Simulation summary

| Formula | Symmetry | Case | Theory | Remark | Result |
|---|---|---|---|---|---|
| SiO₂(101) (α-cristobalite, 4.9 single silanols/nm²) | - | band of the O-H stretch of weakly hydrogen-bonded OH bonded to Si (one mode per cell) at the reacting site before the step O-SiMe3* + ZrCp(NMe2)3 → O-Zr(C5H5)(NMe2)2* + SiMe3(NMe2) (earlier: SiMe3(NMe2) binds at O-H and loses NMe2 as HNMe2), A_cell = 1.6 nm² | r2SCAN+rVV10 | - | average length of the stretching bonds 0.968 Å; Cartesian IFC between the bonded atoms in the bond direction 47.1 eV/Å²; d(H···O) 2.30 Å |
| wurtzite-type GaN with lutetium substituted on 33.3% of the cation sites | - | (0001) film, εxx = εyy = +2%, single SQS cell (Ga₃₂Lu₁₆N₄₈), lowest unconstrained switching pathway found, 48 f.u. switched | HSE06 on r2SCAN+rVV10 geometries | - | computed band gap (at the transition state) 2.67 eV |
| SiOC(CH3)(CHC(CH3)(O)) adsorbed on Sc/Si-terminated ScSi(010) (axes c < a < b) | - | - | rev-vdW-DF2 | - | minimum adsorbate–surface O–Sc distance 2.01 Å; minimum adsorbate–surface C–Sc distance 2.46 Å; minimum Si(ads)-Si(surf) bond distance 2.39 Å; minimum adsorbate–surface Si–Sc distance 2.75 Å; longest C-C bond length in the adsorbate 1.52 Å; maximum C–O bond distance in the adsorbate 1.43 Å |
| Rh(111) surface, no adsorbates or surface termination groups | - | reaction Me* → CH2* + H* (ligand's decomposition on a metal; following CH4 → Me* + H), lateral cell area of 0.99 nm² | RPBE//r2SCAN+rVV10 | its electronic state is in doubt; r2SCAN+rVV10's magnetism here may be an artefact | Ea,fwd, largest local-minimum-to-saddle rise 0.55 eV; barrier for the reverse reaction 0.51 eV |
| amorphous SiOCN (hydrogen content 11 at.%, cell composition Si₄₀O₄₀N₁₈C₁₀H₁₄) | - | reaction Si-O + CH3OH → Si-OCH3 + H-O of one molecule with one Si-O bond, for cleavage of one 1.63 Å bond selected for a low transition-state energy, where the attacked Si has 4 O neighbors and the departing O has 2 Si neighbors, with an Si–O–Si angle of 144° | rev-vdW-DF2 on r2SCAN+rVV10 geometries | the same calculation in r2SCAN+rVV10 missed its lab check on reaction energies; the glass is a bond-switching model | ΔE_rxn (vs. free molecule + empty glass, negative = favourable) -0.75 eV |
| IrSi | Pnma | neutral Si vacancy | DFT-r2SCAN | not checked against measurements | E_f (bulk Si reference) 3.52 eV |
| amorphous HfO2 with 6.7 OH per nm² | - | Ru atom (in a molecule with no bond to the surface; bonded to 10 C) of intact adsorbed Ru(EtCp)2, coverage 0.84 per nm² | PBEsol ΔSCF on r2SCAN+rVV10 geometries | its lab check passed, but had no case like this; one small patch, and a learned potential made the glass; its calibration, in a metal, may not carry over; less sure for a transition metal in a compound | binding energy Eb of the ruthenium 3d5/2 level with respect to the vacuum level of the surface without adsorbates (calibrated to one measured line) 284.78 eV |
| the aqueous cleavage of the Si-O bond of Si(CH3)(OH)2-OSiH3 (a cluster model of a low-k organosilicate) by HF | - | 4 further explicit waters, etchant at 1 mol/L, associative path | ωB97M-V/C-PCM//B3LYP-D4 | this method missed its lab check | Gibbs free energy of association of the separated reactants into the reactant complex at 25 °C 21.2 kJ mol⁻¹; ΔG of TS1 for Si-F bond formation at 25 °C with respect to the separate reactants 70.9 kJ mol⁻¹; Gibbs free energy at 25 °C of adduct intermediate Int1 referenced to the infinitely separated reactants 65.7 kJ mol⁻¹; free energy of intermediate 2 (an adduct) with respect to the isolated reactants at 25 °C 49.9 kJ mol⁻¹; Gibbs free energy of the product complex relative to the separated reactants at 25 °C 13.8 kJ mol⁻¹ |